Relaxed structures from a DFT study of these cases:
- N on Si's site with added H near the interface of HfO2 on Si(001)
- N on Si's site near the interface of HfO2 on Si(001)

They can include metastable forms and reference structures, such as a clean host or a free molecule. Learned potentials proposed many of the starting structures, and made any amorphous part.

A periodic cell (H4Hf39NO90Si103, net moment 1 μB), relaxed in r2SCAN:
237
Lattice="10.8885 0 0 0 10.8885 0 -0.3885 -0.5417 31.6355" pbc="T T T"
O 1.287 9.294 0.164
O 1.154 4.1 0.295
Si 7.615 8.368 0.38
Si 0.144 10.453 0.384
Si 5.346 10.706 0.418
Si 2.393 3.051 0.529
Si 10.847 5.163 0.647
Si 7.42 3.152 0.742
Si 5.81 4.953 0.713
Si 2.369 8.184 0.686
Si 1.218 1.283 1.666
Si 9.304 9.456 1.688
Si 6.507 1.315 1.855
Si 9.274 4.004 1.923
Si 3.952 4.082 1.924
Si 6.668 6.773 1.893
Si 3.903 9.481 1.863
Si 1.117 6.713 1.975
Si 10.695 2.566 3.134
Si 7.981 10.834 3.113
Si 2.516 -0.021 3.171
Si 5.243 8.094 3.222
Si 10.593 8.119 3.198
Si 5.18 2.631 3.289
Si 2.555 5.401 3.278
Si 8.012 5.439 3.297
Si 9.321 1.269 4.539
Si 1.151 3.971 4.529
Si 1.119 9.486 4.519
Si 6.626 9.479 4.528
Si 3.831 1.28 4.626
Si 6.589 4.031 4.58
Si 3.876 6.77 4.623
Si 9.344 6.771 4.655
Si 5.241 -0.083 5.922
Si 10.653 -0.081 5.93
Si 7.96 2.645 5.911
Si 10.712 5.352 5.929
Si 2.473 8.125 5.925
Si 2.472 2.645 5.964
Si 5.223 5.377 5.965
Si 7.939 8.126 5.953
Si 1.108 1.279 7.306
Si 6.589 1.286 7.29
Si 3.846 4.007 7.316
Si 9.321 4.006 7.271
Si 1.154 6.723 7.306
Si 6.585 6.754 7.303
Si 3.86 9.457 7.277
Si 9.302 9.461 7.322
Si 2.49 -0.086 8.643
Si 7.963 5.375 8.627
Si 7.926 -0.074 8.687
Si 5.214 2.634 8.67
Si 10.645 2.649 8.669
Si 2.496 5.364 8.702
Si 5.195 8.092 8.661
Si 10.655 8.071 8.67
Si 3.823 1.265 10.019
Si 9.28 1.302 10.034
Si 1.117 3.986 10.05
Si 6.593 4.035 9.979
Si 3.87 6.726 10.046
Si 9.301 6.702 10.038
Si 1.152 9.424 10.009
Si 6.539 9.447 10.038
Si 10.681 -0.076 11.34
Si 5.149 -0.098 11.415
Si 2.476 2.612 11.418
Si 7.914 2.696 11.384
Si 10.652 5.344 11.437
Si 5.248 5.356 11.391
Si 7.879 8.032 11.377
Si 2.487 8.06 11.417
Si 9.289 9.428 12.601
Si 6.451 1.397 12.679
Si 3.881 3.988 12.717
Si 1.112 1.238 12.787
Si 9.274 4.005 12.813
Si 1.186 6.651 12.794
Si 6.559 6.684 12.831
Si 3.814 9.403 12.818
Si 7.896 -0.009 13.809
Si 10.617 8.066 13.987
Si 2.467 -0.106 14.204
Si 5.129 2.681 14.224
Si 10.682 2.655 14.158
Si 2.616 5.275 14.196
Si 5.144 8.003 14.204
Si 7.904 5.318 14.25
Si 6.537 9.616 15.156
Si 9.154 1.273 15.277
Si 9.417 6.677 15.444
Si 1.067 9.33 15.436
Si 3.628 1.418 15.626
Si 1.366 3.767 15.565
Si 6.479 4.01 15.672
Si 3.901 6.597 15.739
N 2.374 2.49 16.359
Si 8.047 8.358 16.423
Si 10.279 10.567 16.533
Si 0.369 5.686 16.705
Si 1.938 7.516 16.677
Si 5.379 0.083 16.757
Si 7.62 2.277 16.788
O 9.127 9.472 17.163
O 6.531 1.136 17.316
O 6.876 7.752 17.308
Si 5.122 5.119 17.394
O 2.013 2.14 17.691
O 4.924 9.927 17.929
O 10.537 0.406 17.975
H 8.348 2.805 17.967
O 4.182 4.03 18.111
H 2.072 7.917 18.097
O -0.007 5.375 18.229
O 5.923 5.861 18.623
Hf 6.011 8.044 19.106
Hf 1.039 1.46 19.286
Hf 9.242 10.267 19.308
O 7.773 8.979 19.399
O 1.714 10.356 19.464
O 3.939 7.949 19.575
O 10.585 2.864 19.715
Hf 3.707 10.083 19.679
O 4.361 1.159 19.833
O 8.095 0.937 19.861
O 8.632 6.198 19.858
Hf 10.149 4.882 19.995
O 6.064 3.075 20.11
Hf 4.011 3.318 20.054
O 10.183 8.786 20.261
O 2.54 4.684 20.474
Hf 6.901 5.028 20.495
O 5.54 9.809 20.587
O 10.547 0.43 20.712
Hf 6.262 1.035 20.743
O 8.558 3.815 20.682
O 6.583 7.218 20.846
O 2.155 2.113 20.878
O 4.876 5.142 21.056
Hf 3.36 6.676 21.129
Hf 8.485 7.899 21.198
Hf 9.277 2.036 21.352
Hf 0.887 9.639 21.436
O 0.408 5.314 21.545
O 1.555 7.706 21.568
O 2.954 10.175 21.595
O 7.734 9.883 21.858
O 7.384 1.976 22.185
O 4.062 2.951 22.234
Hf 1.752 3.844 22.227
O 4.433 7.763 22.32
O 9.185 6.351 22.423
O -0.152 2.85 22.509
O 6.944 4.957 22.531
O 5.301 0.534 22.607
Hf 3.279 0.944 22.697
Hf 5.786 9.133 22.699
O 10.199 8.743 22.796
O 3.081 5.498 22.93
Hf 0.212 6.795 22.994
Hf 5.04 4.549 23.206
O 1.063 -0.252 23.269
O 7.486 7.998 23.292
O 9.279 0.809 23.383
O 2.075 2.277 23.62
Hf 8.678 9.796 23.714
Hf 7.876 6.042 24.026
Hf 0.254 1.517 24.062
Hf 6.841 1.533 24.082
O 0.912 5.077 24.061
O 1.672 7.763 24.34
O 3.348 -0.202 24.446
O 6.007 3.276 24.422
O 6.73 10.399 24.38
O 5.756 6.026 24.513
O 5.032 8.629 24.73
O 9.979 6.693 24.839
Hf 2.659 6.028 24.942
O 3.689 4.266 25.075
O 8.593 4.445 25.218
Hf 1.698 9.627 25.221
O 0.298 2.895 25.523
O 5.183 1.355 25.584
O 8.892 9.64 25.707
O 0.779 0.446 25.782
O 8.042 1.54 25.764
Hf 10.566 4.837 25.756
O 7.693 7.05 25.871
Hf 4.823 10.3 25.858
Hf 5.713 7.289 26.079
Hf 4.437 3.023 26.373
O 3.701 6.872 26.487
O 1.458 5.686 26.551
Hf 9.452 7.796 26.567
O 0.384 8.76 26.716
Hf 7.847 3.313 26.845
O 3.095 9.53 26.752
O 5.982 4.207 26.904
O 6.271 9.234 27.04
Hf 8.05 -0.113 27.311
Hf 0.526 1.856 27.341
O 2.562 2.716 27.326
O 9.825 3.408 27.353
O 9.948 6.021 27.515
O 4.54 0.348 27.928
O 9.866 0.523 27.854
O 7.14 1.721 28.021
Hf 2.381 6.689 28.115
O 6.149 6.752 28.104
O 8.938 8.923 28.216
O 1.477 0.248 28.546
O 7.869 4.345 28.742
O 3.724 5.309 28.669
Hf -0.028 9.746 28.667
O 4.773 2.97 28.78
Hf 3.16 9.958 28.768
Hf 5.901 4.91 28.879
Hf 10.146 4.647 29.011
O 1.682 8.486 28.987
O 0.585 2.999 29.081
Hf 2.563 3.635 29.14
O 6.973 -0.43 29.2
O 1.254 5.386 29.195
O 4.412 8.466 29.232
Hf 6.39 8.497 29.156
Hf 5.675 1.182 29.268
O 7.476 7.351 30.493
O 10.228 10.244 30.506
O 4.445 -0.015 30.646
O 2.785 2.445 30.745
O 5.368 4.859 30.8
H 7.257 2.265 30.904
O 9.78 5.114 30.912
H 2.637 6.958 31.174
O 6.08 9.016 31.6

A periodic cell (H4Hf39NO90Si103, charge -2, net moment 1 μB), relaxed in r2SCAN:
237
Lattice="10.8885 0 0 0 10.8885 0 -0.3885 -0.5417 31.6355" pbc="T T T"
O 6.455 9.572 0.054
O 1.311 9.367 0.167
O 1.121 4.138 0.314
Si 7.617 8.408 0.42
Si 0.137 10.499 0.374
Si 5.331 10.721 0.451
Si 2.36 3.091 0.562
Si 10.827 5.219 0.646
Si 7.413 3.227 0.736
Si 5.809 5.042 0.715
Si 2.371 8.242 0.704
Si 1.183 1.337 1.683
Si 9.302 9.523 1.698
Si 6.49 1.388 1.84
Si 9.251 4.08 1.937
Si 3.936 4.166 1.908
Si 6.663 6.834 1.935
Si 3.883 9.538 1.903
Si 1.095 6.781 1.97
Si 7.972 0.031 3.104
Si 10.674 2.643 3.14
Si 2.494 0.051 3.185
Si 5.236 8.165 3.247
Si 10.588 8.194 3.205
Si 5.17 2.717 3.272
Si 2.546 5.485 3.271
Si 8.006 5.511 3.324
Si 9.297 1.356 4.544
Si 1.138 4.061 4.521
Si 1.103 9.565 4.533
Si 6.615 9.574 4.526
Si 3.817 1.375 4.615
Si 6.57 4.109 4.586
Si 3.855 6.853 4.634
Si 9.334 6.859 4.663
Si 5.228 0.018 5.91
Si 10.637 0.013 5.926
Si 2.462 2.744 5.947
Si 7.943 2.736 5.914
Si 10.706 5.446 5.924
Si 2.46 8.216 5.932
Si 7.928 8.225 5.944
Si 5.208 5.464 5.962
Si 1.096 1.387 7.29
Si 6.565 1.387 7.289
Si 3.826 4.106 7.312
Si 9.306 4.109 7.264
Si 1.136 6.821 7.309
Si 6.567 6.86 7.29
Si 3.844 9.567 7.271
Si 9.281 9.562 7.317
Si 2.477 0.035 8.625
Si 10.639 2.756 8.649
Si 7.952 5.493 8.606
Si 5.182 8.204 8.642
Si 7.908 0.029 8.67
Si 5.194 2.741 8.657
Si 2.483 5.468 8.689
Si 10.635 8.178 8.655
Si 6.572 4.162 9.948
Si 3.806 1.381 10.02
Si 9.266 1.414 10.004
Si 1.102 4.098 10.041
Si 3.849 6.849 10.025
Si 9.28 6.82 10.031
Si 1.123 9.555 9.978
Si 6.523 9.557 10.028
Si 10.645 0.035 11.315
Si 7.906 2.822 11.316
Si 5.146 0.024 11.395
Si 2.458 2.734 11.408
Si 5.235 5.49 11.353
Si 10.645 5.469 11.41
Si 2.462 8.204 11.361
Si 7.861 8.153 11.369
Si 6.482 1.523 12.631
Si 9.256 9.555 12.613
Si 3.869 4.138 12.687
Si 1.155 6.828 12.749
Si 1.069 1.352 12.759
Si 9.236 4.138 12.76
Si 6.53 6.815 12.82
Si 3.795 9.521 12.78
Si 7.878 0.132 13.81
Si 10.582 8.187 13.984
Si 2.421 -0.014 14.144
Si 5.164 2.816 14.124
Si 10.606 2.767 14.089
Si 2.612 5.498 14.102
Si 7.897 5.452 14.204
Si 5.114 8.144 14.182
Si 6.476 9.781 15.151
Si 9.151 1.38 15.316
Si 1.357 3.945 15.364
Si 1.044 9.432 15.44
Si 3.579 1.618 15.456
Si 9.355 6.818 15.458
Si 6.498 4.129 15.609
Si 3.899 6.729 15.735
N 2.268 2.61 15.851
Si 7.961 8.514 16.419
Si 10.278 -0.223 16.557
Si 5.235 0.287 16.7
Si 0.318 5.766 16.67
Si 1.909 7.597 16.661
Si 7.573 2.397 16.763
O 9.084 9.59 17.168
O 6.411 1.313 17.261
Si 5.19 5.238 17.314
O 6.741 7.982 17.301
O 4.662 10.259 17.904
O 10.603 0.418 18.028
H 8.27 2.901 17.973
O 4.232 4.171 18.019
H 2.008 7.98 18.091
O -0.012 5.303 18.171
O 2.649 2.108 18.578
O 6.051 5.886 18.576
Hf 6.068 7.987 19.199
Hf 9.281 10.217 19.344
Hf 1.114 1.36 19.415
O 7.864 8.864 19.429
O 3.975 7.914 19.552
O 1.689 10.227 19.554
Hf 3.696 10.021 19.722
O 10.633 2.779 19.8
Hf 3.907 3.175 19.801
O 8.103 0.873 19.861
O 8.671 6.109 19.859
O 6.011 2.984 20.034
Hf 10.185 4.782 19.965
O 10.249 8.682 20.222
O 4.29 1.048 20.304
O 2.527 4.494 20.467
Hf 6.906 4.943 20.463
O 5.603 9.728 20.541
O 8.564 3.727 20.636
O 10.476 0.289 20.84
Hf 6.288 1.021 20.785
O 6.655 7.136 20.901
O 4.9 5.151 21.018
Hf 3.389 6.601 21.112
O 1.952 1.829 21.206
Hf 8.586 7.794 21.2
Hf 9.313 1.973 21.386
O 0.434 5.181 21.535
Hf 0.892 9.522 21.472
O 1.556 7.582 21.559
O 2.938 10.034 21.682
O 7.804 9.771 21.866
O 7.408 1.952 22.2
O 3.987 2.955 22.176
Hf 1.79 3.703 22.261
O 4.462 7.707 22.278
O 9.209 6.186 22.427
O 6.953 4.833 22.513
Hf 3.358 0.916 22.578
O -0.162 2.776 22.617
O 5.39 0.444 22.661
O 10.174 8.553 22.732
Hf 5.867 9.035 22.678
O 3.075 5.48 22.894
Hf 0.236 6.65 22.973
Hf 5.017 4.493 23.116
O 7.537 7.885 23.318
O 0.913 10.425 23.395
O 9.239 0.764 23.467
O 2.155 2.112 23.726
Hf 8.754 9.705 23.71
Hf 7.894 5.927 24.013
Hf 0.3 1.412 24.1
Hf 6.911 1.408 24.096
O 0.941 4.963 24.076
O 1.667 7.675 24.331
O 3.353 -0.308 24.441
O 5.865 3.106 24.354
O 6.83 10.282 24.357
O 5.79 5.902 24.514
O 5.091 8.529 24.702
O 10.002 6.574 24.842
Hf 2.663 5.977 24.924
O 3.67 4.219 24.952
Hf 1.714 9.55 25.204
O 8.586 4.328 25.255
O 5.311 1.185 25.617
O 0.329 2.8 25.565
O 8.945 9.542 25.714
O 0.843 0.367 25.845
O 8.056 1.45 25.827
Hf -0.31 4.735 25.764
Hf 4.811 10.179 25.835
O 7.728 6.937 25.878
Hf 4.462 2.919 26.13
Hf 5.755 7.188 26.059
O 3.732 6.787 26.47
O 1.482 5.605 26.551
Hf 9.486 7.705 26.559
O 0.419 8.655 26.738
O 3.124 9.432 26.777
Hf 7.871 3.212 26.919
O 5.926 3.986 26.944
O 6.297 9.134 27.03
Hf 8.07 -0.205 27.324
O 2.696 2.63 27.317
Hf 0.565 1.762 27.369
O 9.852 3.315 27.4
O 9.988 5.927 27.524
O 4.56 0.289 27.95
O 9.9 0.431 27.854
O 7.205 1.625 28.1
Hf 2.413 6.617 28.099
O 6.17 6.639 28.086
O 8.976 8.822 28.219
O 1.506 0.164 28.58
O 3.763 5.231 28.651
Hf 0 9.653 28.672
O 7.866 4.276 28.754
Hf 3.192 9.884 28.778
Hf 5.896 4.807 28.916
Hf 10.235 4.582 29.021
O 1.709 8.4 29.006
O 0.671 2.933 29.074
O 4.85 2.908 29.13
Hf 2.663 3.542 29.131
Hf 6.409 8.394 29.122
O 1.312 5.317 29.207
O 4.439 8.383 29.245
O 7.003 10.338 29.21
Hf 5.701 1.088 29.298
O 7.495 7.38 30.542
O 10.215 10.234 30.488
O 4.428 -0.074 30.651
O 2.744 2.407 30.793
O 5.408 5.041 30.832
H 7.321 2.337 30.921
O 9.788 5.133 30.884
H 2.655 7.009 31.207

A periodic cell (H4Hf39NO90Si103, charge -2, net moment 1 μB), relaxed in r2SCAN:
237
Lattice="10.8885 0 0 0 10.8885 0 -0.3885 -0.5417 31.6355" pbc="T T T"
O 6.45 9.565 0.055
O 1.303 9.356 0.167
O 1.114 4.129 0.315
Si 7.612 8.402 0.421
Si 0.132 10.491 0.373
Si 5.325 10.714 0.45
Si 2.354 3.083 0.562
Si 10.821 5.212 0.646
Si 7.404 3.22 0.735
Si 5.802 5.036 0.714
Si 2.365 8.233 0.704
Si 1.177 1.329 1.682
Si 9.296 9.516 1.698
Si 6.482 1.381 1.841
Si 9.242 4.073 1.935
Si 3.929 4.159 1.909
Si 6.656 6.827 1.935
Si 3.876 9.531 1.901
Si 1.088 6.773 1.971
Si 7.964 0.024 3.104
Si 10.666 2.635 3.139
Si 2.487 0.043 3.185
Si 5.228 8.158 3.246
Si 10.581 8.187 3.205
Si 5.162 2.709 3.273
Si 2.537 5.476 3.272
Si 7.999 5.503 3.323
Si 9.289 1.349 4.544
Si 1.128 4.052 4.521
Si 1.095 9.558 4.533
Si 6.607 9.566 4.526
Si 3.809 1.367 4.615
Si 6.562 4.102 4.586
Si 3.846 6.846 4.634
Si 9.325 6.851 4.663
Si 5.221 0.01 5.91
Si 10.629 0.005 5.926
Si 2.453 2.735 5.947
Si 7.935 2.728 5.914
Si 10.697 5.438 5.924
Si 2.452 8.209 5.933
Si 7.919 8.217 5.944
Si 5.199 5.457 5.962
Si 1.087 1.379 7.29
Si 6.557 1.38 7.29
Si 3.816 4.097 7.31
Si 9.296 4.102 7.266
Si 1.127 6.814 7.309
Si 6.557 6.852 7.289
Si 3.836 9.56 7.272
Si 9.272 9.554 7.317
Si 2.469 0.027 8.625
Si 10.63 2.749 8.647
Si 7.939 5.486 8.607
Si 5.174 8.196 8.642
Si 7.899 0.022 8.671
Si 5.183 2.734 8.657
Si 2.474 5.46 8.688
Si 10.626 8.171 8.655
Si 3.797 1.375 10.02
Si 9.26 1.406 10.003
Si 1.091 4.092 10.04
Si 6.558 4.155 9.95
Si 3.839 6.84 10.025
Si 9.268 6.813 10.031
Si 1.114 9.547 9.979
Si 6.513 9.549 10.028
Si 10.642 0.031 11.319
Si 7.899 2.818 11.31
Si 5.133 0.013 11.394
Si 2.446 2.728 11.407
Si 5.225 5.488 11.358
Si 10.63 5.46 11.409
Si 7.852 8.148 11.371
Si 2.458 8.197 11.36
Si 6.478 1.511 12.619
Si 9.246 9.552 12.612
Si 3.851 4.133 12.691
Si 1.134 6.829 12.744
Si 1.065 1.347 12.764
Si 9.223 4.128 12.762
Si 6.522 6.812 12.826
Si 3.78 9.514 12.784
Si 7.869 0.126 13.811
Si 10.569 8.188 13.988
Si 5.173 2.822 14.104
Si 10.604 2.771 14.089
Si 2.612 5.523 14.097
Si 2.432 -0.004 14.153
Si 7.89 5.444 14.209
Si 5.105 8.143 14.183
Si 6.466 9.782 15.155
Si 9.146 1.379 15.308
Si 1.337 3.947 15.359
Si 1.039 9.441 15.428
Si 3.598 1.615 15.454
Si 9.353 6.811 15.464
Si 6.486 4.121 15.618
N 2.534 2.87 15.8
Si 3.89 6.738 15.751
Si 7.956 8.512 16.416
Si 10.27 -0.226 16.551
Si 5.251 0.31 16.706
Si 0.346 5.798 16.674
Si 1.913 7.633 16.675
Si 7.585 2.399 16.767
O 9.079 9.587 17.165
O 6.444 1.304 17.289
Si 5.185 5.239 17.324
O 6.731 7.991 17.299
O 4.652 10.28 17.898
O 10.603 0.415 18.022
H 8.293 2.92 17.963
O 4.236 4.191 18.061
H 2.022 8.043 18.095
O 0.011 5.301 18.165
O 2.632 2.104 18.556
O 6.071 5.885 18.571
Hf 6.074 7.98 19.202
Hf 9.283 10.213 19.343
Hf 1.113 1.351 19.417
O 7.87 8.856 19.426
O 3.98 7.907 19.548
O 1.69 10.221 19.552
Hf 3.698 10.015 19.714
O 10.631 2.771 19.793
Hf 3.895 3.165 19.801
O 8.106 0.868 19.862
O 8.68 6.105 19.857
O 6.006 2.979 20.037
Hf 10.192 4.776 19.954
O 10.253 8.678 20.218
O 4.287 1.042 20.298
O 2.526 4.491 20.472
Hf 6.908 4.937 20.462
O 5.606 9.724 20.534
O 8.567 3.723 20.631
O 10.478 0.284 20.839
Hf 6.287 1.021 20.779
O 6.662 7.129 20.903
O 4.902 5.149 21.02
Hf 3.393 6.595 21.11
O 1.96 1.834 21.197
Hf 8.593 7.788 21.198
Hf 9.312 1.969 21.384
O 0.43 5.174 21.532
Hf 0.894 9.514 21.47
O 1.558 7.574 21.558
O 2.937 10.032 21.677
O 7.808 9.762 21.863
O 7.408 1.948 22.196
O 3.989 2.95 22.178
Hf 1.79 3.7 22.263
O 4.464 7.706 22.274
O 9.209 6.18 22.429
O 6.955 4.827 22.513
Hf 3.361 0.91 22.575
O -0.16 2.769 22.613
O 5.391 0.439 22.656
O 10.175 8.546 22.729
Hf 5.871 9.03 22.676
O 3.077 5.477 22.893
Hf 0.236 6.642 22.971
Hf 5.018 4.488 23.115
O 7.538 7.881 23.319
O 0.91 10.417 23.394
O 9.237 0.761 23.466
O 2.153 2.103 23.721
Hf 8.756 9.699 23.708
Hf 7.894 5.921 24.012
Hf 0.299 1.405 24.098
Hf 6.913 1.404 24.093
O 0.942 4.957 24.073
O 1.667 7.669 24.329
O 3.353 -0.316 24.437
O 5.869 3.103 24.355
O 6.831 10.277 24.352
O 5.789 5.897 24.513
O 5.093 8.524 24.7
O 10.003 6.567 24.841
O 3.669 4.212 24.95
Hf 2.664 5.972 24.923
Hf 1.713 9.544 25.202
O 8.586 4.322 25.254
O 5.309 1.179 25.611
O 0.329 2.794 25.563
O 8.945 9.536 25.712
O 0.844 0.361 25.843
O 8.055 1.444 25.826
Hf -0.31 4.729 25.763
Hf 4.811 10.173 25.832
O 7.728 6.93 25.879
Hf 4.461 2.912 26.128
Hf 5.755 7.183 26.058
O 1.482 5.599 26.549
O 3.733 6.781 26.469
Hf 9.486 7.7 26.558
O 0.419 8.649 26.737
O 3.123 9.427 26.775
Hf 7.87 3.206 26.917
O 5.925 3.98 26.944
O 6.296 9.129 27.029
Hf 8.07 -0.21 27.323
O 2.696 2.624 27.315
Hf 0.565 1.756 27.367
O 9.851 3.309 27.398
O 9.988 5.92 27.523
O 4.56 0.283 27.947
O 9.9 0.425 27.852
O 7.204 1.619 28.099
Hf 2.411 6.61 28.098
O 6.169 6.633 28.085
O 8.975 8.816 28.217
O 1.506 0.159 28.578
O 3.761 5.225 28.649
Hf 0 9.648 28.671
O 7.865 4.27 28.753
Hf 3.192 9.878 28.775
Hf 5.894 4.801 28.915
Hf 10.233 4.575 29.02
O 1.709 8.394 29.004
O 0.669 2.927 29.072
O 4.849 2.902 29.131
Hf 2.662 3.535 29.131
Hf 6.41 8.388 29.121
O 1.311 5.311 29.206
O 4.44 8.379 29.245
O 7.003 10.332 29.21
Hf 5.7 1.082 29.297
O 7.492 7.374 30.544
O 10.213 10.229 30.487
O 4.425 -0.079 30.65
O 2.74 2.402 30.793
O 5.402 5.036 30.831
H 7.309 2.327 30.92
O 9.786 5.127 30.882
H 2.65 7.001 31.208

A periodic cell (H4Hf39NO90Si103, charge -1, net moment 2 μB), relaxed in r2SCAN:
237
Lattice="10.8885 0 0 0 10.8885 0 -0.3885 -0.5417 31.6355" pbc="T T T"
O 6.449 9.572 0.07
O 1.299 9.361 0.169
O 1.11 4.132 0.318
Si 7.608 8.407 0.421
Si 0.127 10.495 0.37
Si 5.32 10.719 0.449
Si 2.351 3.088 0.559
Si 10.817 5.216 0.643
Si 7.401 3.224 0.733
Si 5.799 5.04 0.71
Si 2.36 8.236 0.702
Si 1.173 1.335 1.678
Si 9.292 9.521 1.697
Si 6.476 1.387 1.839
Si 9.237 4.079 1.933
Si 3.925 4.165 1.907
Si 6.652 6.831 1.933
Si 3.869 9.537 1.899
Si 1.083 6.777 1.969
Si 7.958 0.029 3.101
Si 10.661 2.64 3.134
Si 2.481 0.049 3.182
Si 5.223 8.163 3.242
Si 10.576 8.192 3.202
Si 5.157 2.717 3.271
Si 2.533 5.482 3.269
Si 7.993 5.508 3.322
Si 9.284 1.354 4.537
Si 1.122 4.057 4.515
Si 1.089 9.563 4.527
Si 6.601 9.571 4.521
Si 3.804 1.372 4.609
Si 6.557 4.108 4.582
Si 3.841 6.851 4.628
Si 9.32 6.858 4.659
Si 5.214 0.015 5.906
Si 10.622 0.01 5.922
Si 2.446 2.741 5.942
Si 7.929 2.733 5.911
Si 10.691 5.443 5.92
Si 2.446 8.214 5.928
Si 7.913 8.223 5.941
Si 5.193 5.463 5.958
Si 1.081 1.384 7.282
Si 6.551 1.384 7.283
Si 3.81 4.103 7.302
Si 9.29 4.107 7.259
Si 1.121 6.819 7.302
Si 6.551 6.856 7.284
Si 3.829 9.564 7.265
Si 9.267 9.56 7.311
Si 2.462 0.032 8.622
Si 10.623 2.754 8.645
Si 7.932 5.49 8.605
Si 5.167 8.201 8.639
Si 7.892 0.028 8.67
Si 5.175 2.74 8.653
Si 2.468 5.465 8.686
Si 10.621 8.177 8.653
Si 6.549 4.157 9.944
Si 3.789 1.381 10.011
Si 9.255 1.411 9.999
Si 1.085 4.096 10.032
Si 3.832 6.844 10.018
Si 9.262 6.819 10.023
Si 1.108 9.554 9.974
Si 6.506 9.555 10.021
Si 10.636 0.038 11.323
Si 7.891 2.822 11.316
Si 5.124 0.017 11.393
Si 2.438 2.731 11.405
Si 5.218 5.49 11.36
Si 10.621 5.464 11.406
Si 2.451 8.203 11.361
Si 7.849 8.157 11.368
Si 6.467 1.512 12.616
Si 9.243 9.557 12.61
Si 3.844 4.131 12.682
Si 1.13 6.828 12.735
Si 1.061 1.353 12.764
Si 9.22 4.13 12.757
Si 6.52 6.818 12.815
Si 3.77 9.523 12.781
Si 7.863 0.127 13.828
Si 10.563 8.188 13.993
Si 5.157 2.815 14.111
Si 10.599 2.779 14.098
Si 2.6 5.52 14.096
Si 2.424 0.003 14.162
Si 7.887 5.454 14.213
Si 5.105 8.148 14.181
Si 6.448 9.788 15.16
Si 9.133 1.398 15.311
Si 1.33 3.954 15.368
Si 1.033 9.444 15.423
Si 3.586 1.619 15.468
Si 9.349 6.814 15.468
Si 6.478 4.122 15.594
Si 3.885 6.741 15.723
N 2.527 2.878 15.814
Si 7.941 8.513 16.426
Si 10.255 -0.222 16.566
Si 5.235 0.309 16.715
Si 0.339 5.801 16.687
Si 1.911 7.636 16.684
Si 7.567 2.407 16.795
O 9.061 9.595 17.153
O 6.428 1.311 17.288
O 6.708 7.987 17.289
Si 5.187 5.227 17.352
O 4.636 10.273 17.892
O 10.599 0.406 18.028
H 8.262 2.939 17.99
O 4.232 4.175 18.054
H 2.051 8.046 18.099
O 0.012 5.293 18.169
O 2.638 2.098 18.551
O 6.081 5.877 18.567
Hf 6.078 7.979 19.218
Hf 1.121 1.348 19.425
O 7.881 8.838 19.409
Hf 9.283 10.209 19.364
O 3.985 7.899 19.545
O 1.692 10.214 19.549
Hf 3.697 10.006 19.726
O 10.631 2.762 19.787
Hf 3.895 3.149 19.824
O 8.107 0.869 19.855
O 8.684 6.09 19.852
O 6.011 2.972 20.03
Hf 10.196 4.765 19.969
O 10.261 8.668 20.218
O 4.294 1.031 20.294
O 2.532 4.485 20.474
Hf 6.918 4.925 20.477
O 5.619 9.716 20.525
O 8.575 3.714 20.645
O 10.483 0.277 20.844
Hf 6.292 1.015 20.781
O 6.669 7.117 20.903
O 4.909 5.139 21.02
Hf 3.4 6.588 21.119
O 1.976 1.836 21.191
Hf 8.604 7.775 21.202
Hf 9.318 1.96 21.397
O 0.44 5.168 21.537
Hf 0.898 9.503 21.477
O 1.567 7.567 21.558
O 2.94 10.026 21.679
O 7.833 9.754 21.844
O 7.41 1.939 22.197
O 3.999 2.94 22.177
Hf 1.798 3.699 22.273
O 4.475 7.707 22.271
O 9.216 6.17 22.425
O 6.963 4.817 22.518
Hf 3.368 0.901 22.586
O -0.148 2.764 22.611
O 5.395 0.425 22.653
O 10.186 8.535 22.726
Hf 5.885 9.026 22.681
O 3.086 5.471 22.896
Hf 0.245 6.636 22.977
Hf 5.026 4.481 23.123
O 7.552 7.878 23.311
O 0.91 10.411 23.396
O 9.247 0.763 23.459
O 2.159 2.099 23.721
Hf 8.772 9.699 23.705
Hf 7.904 5.917 24.016
Hf 0.306 1.402 24.105
Hf 6.922 1.399 24.099
O 0.95 4.949 24.076
O 1.673 7.662 24.33
O 6.853 10.271 24.335
O 3.354 -0.318 24.439
O 5.873 3.095 24.357
O 5.797 5.896 24.51
O 5.104 8.528 24.696
O 10.009 6.562 24.84
Hf 2.672 5.967 24.929
O 3.677 4.207 24.953
Hf 1.714 9.537 25.208
O 8.592 4.319 25.254
O 5.32 1.169 25.611
O 0.336 2.791 25.565
O 8.959 9.535 25.707
O 0.848 0.358 25.846
O 8.066 1.441 25.824
Hf -0.304 4.725 25.766
Hf 4.807 10.169 25.839
O 7.735 6.931 25.874
Hf 4.468 2.905 26.132
Hf 5.762 7.183 26.056
O 3.739 6.784 26.468
O 1.489 5.597 26.551
Hf 9.492 7.698 26.558
O 0.426 8.644 26.74
O 3.124 9.425 26.779
Hf 7.876 3.204 26.92
O 5.93 3.977 26.943
O 6.303 9.128 27.023
Hf 8.077 -0.212 27.322
O 2.702 2.622 27.317
Hf 0.571 1.754 27.372
O 9.858 3.309 27.399
O 9.993 5.919 27.522
O 4.561 0.282 27.946
O 9.905 0.423 27.853
O 7.206 1.616 28.094
Hf 2.417 6.612 28.1
O 6.177 6.631 28.079
O 8.978 8.815 28.214
O 1.508 0.158 28.583
O 3.767 5.225 28.646
Hf 0.004 9.646 28.673
O 7.869 4.267 28.753
Hf 3.195 9.878 28.783
Hf 5.899 4.8 28.913
Hf 10.24 4.576 29.02
O 1.714 8.396 29.01
O 0.676 2.928 29.074
O 4.854 2.901 29.131
Hf 2.668 3.537 29.13
Hf 6.415 8.386 29.113
O 1.317 5.313 29.209
O 4.447 8.378 29.243
O 7.005 10.33 29.208
Hf 5.705 1.08 29.293
O 7.489 7.378 30.546
O 10.207 10.231 30.486
O 4.422 -0.079 30.648
O 2.743 2.406 30.796
O 5.402 5.04 30.829
H 7.312 2.331 30.921
O 9.783 5.132 30.881
H 2.648 7.004 31.208
